compound & symmetry & case & method & remark & result \\
\hline
NiCo$_{2}$CuAl$_{4}$ & R$\bar{3}$m & - & GGA-PBEsol & - & volume 12 A^3/atom \\
NbGeW2Si2 & Amm2 & - & r²SCAN & - & mass per unit volume 10.86 g/cm³; mean nearest-neighbour distance 2.576 angstrom; lattice parameter along the a axis 3.356 angstrom; lattice constant b 4.287 angstrom; lattice parameter c 12.53 angstrom; avg. NN distance at the Nb site (10 neighbors) 2.728 angstrom \\
Cs$_{2}$TlRhCl$_{6}$ & Fm$\bar{3}$m & - & GGA-PBEsol & - & elastic tensor component C$_{44}$ 6.41 GPa; Hill-averaged Poisson ratio 0.306; v$_{L}$ (polycrystal) 2.952 km s⁻¹; speed of sound (shear waves, polycrystal) 1.559 km s⁻¹; θ$_{D}$ from the mean sound velocity 168.9 K \\
HfSn$_{2}$S$_{4}$Se$_{2}$ & P$\bar{3}$m1 & - & HSEsol & - & computed energy band gap 1.5 eV \\
CH8N4O4S & P-1 & at 1 GPa & rVV10 & doubtful & effective mass of electrons 5.11 m₀ \\
ZrPt2Se6 & P-31m & - & DFT-LDA & doubtful: it includes the strain energy of another functional's geometry & heat of formation -0.6 eV/atom \\
MnSeSN$_{3}$Cl$_{2}$ & P$\bar{1}$ & - & rev-vdW-DF2 & - & volume 19 A^3/atom \\
In$_{3}$GaAl$_{2}$N$_{6}$ & P1 & - & r²SCAN & - & effective mass of electrons 0.15 m₀ \\
NbMoSe$_{4}$ & Pmma & - & HSE12 & doubtful: it includes the strain energy of another functional's geometry & relative energy E$_{rel}$ (reference: Pmmn ordering) 0.186 meV per atom \\
ZrVMoN$_{3}$ & I4mm & at the lattice parameters of ZrTiMoN$_{3}$ & SCAN & doubtful & spin polarization near the Fermi level 5.45 %; largest on-site spin moment 1.988 μB \\
Cr$_{2}$MoSe$_{4}$Te$_{2}$ & P3m1 & - & r2SCAN+rVV10 & not the ground state; doubtful & heat of formation -0.3 eV/atom \\
Cd$_{4}$SSe$_{2}$Te & Pmm2 & P = 2 GPa & DFT-LDA & - & computed energy band gap 0.5 eV \\
HgGa$_{2}$Te$_{2}$Se$_{2}$ & P1 & - & HSE & doubtful: it includes the strain energy of another functional's geometry & heat of formation -0.5 eV/atom \\
Ta$_{4}$SnC$_{2}$As & P$\bar{6}$m2 & +2.4% biaxial (0001) strain at constant perpendicular cell length & CHGNet 0.3.0 (machine-learned potential) & doubtful: it relaxed to a cell whose proportions differ from the given one's by over 8% & elastic strain energy 10.07 meV per atom; ⟨σ$_{∥}$⟩ (tension positive) 4.140 GPa \\
Pb$_{2}$HgS$_{2}$Cl$_{2}$ & C2/m & - & SCAN+rVV10 & - & heat of formation -0.8 eV/atom \\
HfCo$_{2}$Sn & Fm$\bar{3}$m & at the lattice parameters of TiCo$_{2}$Sn & DFT-LDA & - & DOS near E$_{F}$ (about ±0.2 eV) 1.023 states/eV per atom; average Fermi velocity 2.184 10⁵ m/s; spin polarization near the Fermi level -25.62 %; largest on-site spin moment 0.316 μB \\